Calculated properties

According to PET-OMAD-S (machine-learned potential), Al6N5P (P31m) has a lowest ω_opt(Γ) (< 0 if imaginary) of 198.5 cm⁻¹, a κ_l,avg (300 K) of 67.95 W/m-K, a 300 K lattice thermal conductivity (LTC) transverse to the c axis of 65.55 W/m-K, a κ_L,c(300 K) of 72.74 W/m-K and a mean phonon thermal conductivity κ_ph at 300 K, excluding phonon-isotope scattering of 67.98 W/m-K. According to PBEsol, MgZn3Te4 (P3m1) (remark: without LO-TO splitting) has a highest optical phonon frequency at Γ of 281 cm⁻¹. At the BEEF-vdW level, Ti2MoIr (Fm-3m) shows a volume of 15 A^3/atom. At the HSE06 level, TiCuZnCd (Pmmm) (on the lattice of TiCuZnAl) (remark: doubtful: it relaxed to a cell whose proportions differ from the given one's by over 8%) shows a density of states N(E) averaged over approximately E_F ± 0.2 eV of 0.669 states/eV per atom and a ⟨v_F⟩ of 3.320 10⁵ m/s. According to revTPSS, Hf2ZrAl6 (P6/mmm) has a calculated band gap of 0.0 eV. According to PBEsol, VInO2 (R-3m) (remark: without LO-TO splitting) has a highest optical phonon frequency at Γ of 486 cm⁻¹. At the PBEsol level, V3RuN (Pm-3m) shows a volume of 12 A^3/atom. At the HSE06 level, CaInAlGe2 (P3m1) shows a bulk modulus K of 54 GPa. According to LDA (VWN), SrPtAuIn (R3m) has a density of states N(E) averaged over approximately E_F ± 0.2 eV of 0.441 states/eV per atom and a ⟨v_F⟩ of 7.340 10⁵ m/s. According to PBEsol, vanadium diantimonide (VSb2) (I4/mcm) (-3% biaxial strain in the (110) plane) (remark: without LO-TO splitting) has a highest optical phonon frequency at Γ of 283 cm⁻¹. At the PET-OMat-S+D3(BJ) (machine-learned potential) level, LiO2Cl (Cmcm) shows a lowest ω_opt(Γ) (< 0 if imaginary) of 47.92 cm⁻¹. According to MS2, PtGeSi (P4/nmm) has a density of states N(E) averaged over approximately E_F ± 0.2 eV of 0.353 states/eV per atom. According to r²SCAN+D4, AuAlS2 (P3m1) (on the lattice of AgAlS2) has a calculated band gap of 1.5 eV. At the LDA+SOC level, Zr3S5Te (P3m1) (+1.5% uniaxial strain along [11-20]) shows a density of states N(E) averaged over approximately E_F ± 0.2 eV of 0.210 states/eV per atom. At the vdW-DF2 level, RbOsF6 (R-3m) shows an E_f of -2.5 eV per atom. According to PET-OMAD-S+D3(BJ) (machine-learned potential), Mg4PbSiO8 (P3m1) (remark: doubtful: the cell is unstable against strain in DFT) has a Hill shear modulus of 43.53 GPa, an E_VRH of 115.4 GPa, a single-crystal elastic constant C11 of 151.4 GPa, a single-crystal elastic constant C12 of 83.33 GPa, a single-crystal elastic constant C13 of 62.97 GPa and a single-crystal elastic constant C33 of 295.5 GPa. At the r2SCAN level, La3Al2 (Immm) (on the lattice of La3In2) (remark: without LO-TO splitting) shows a highest optical phonon frequency at Γ of 260 cm⁻¹. According to PBEsol, Y3GaO6 (R3) has an E_f of -3.2 eV per atom. At the MACE-MPA-0 (machine-learned potential) level, Ti8LiPtCu2 (C2/m) shows an E_f of -0.2 eV per atom. According to HSE06, Hf4PdZn (Cmmm) has a calculated band gap of 0.0 eV. According to PET-OMat-S (machine-learned potential), Mo2VC2 (R-3m) has a bulk modulus K of 262 GPa. According to rSCAN, VCu3 (Pm-3m) has a density of states N(E) averaged over approximately E_F ± 0.2 eV of 0.519 states/eV per atom, a ⟨v_F⟩ of 4.117 10⁵ m/s, a spin polarization near the Fermi level of -8.47 % and a highest spin magnetic moment among all atomic sites of 2.352 μ_B. According to GW (G₀W₀@PBEsol), orthorhombic lanthanum yttrium oxide (Pnma) (-2.4% biaxial strain in the (001) plane) has a calculated band gap of 7.3 eV. At the mBJ level, Li2PbGeTe4 (I-42m) shows a hole conductivity effective mass (directional harmonic mean) of 0.500 m_e. At the LDA level, BaCoIrAs2 (F222) shows a density of states N(E) averaged over approximately E_F ± 0.4 eV of 0.706 states/eV per atom. According to vdW-DF3-opt2, LaRu2GeSi (I4mm) (on the lattice of LaCo2GeSi) has a calculated band gap of 0.0 eV. According to PET-MAD-S 1.6+D3(BJ) (machine-learned potential), KRbMg3GeP4 (P2) (+2.4% uniaxial strain along [001]) (remark: without LO-TO splitting) has a highest optical phonon frequency at Γ of 388 cm⁻¹. At the PBEsol level, Ba2LiAuO4 (P4/mmm) shows a volume of 16 A^3/atom. At the r2SCAN level, Zn3TiRh4 (P4/mmm) shows a lowest ω_opt(Γ) (< 0 if imaginary) of 100.2 cm⁻¹. At the r2SCAN level, HZO (HfZrO4) (Pmn2_1) (-3% uniaxial strain along [100]) shows a volume of 10 A^3/atom. According to HSE06, MgHg3SeTe3 (R3m) (on the lattice of CdHg3SeTe3) has a calculated band gap of 0.7 eV. According to PBEsol, W4Mo (Fmmm) has a volume of 16 A^3/atom.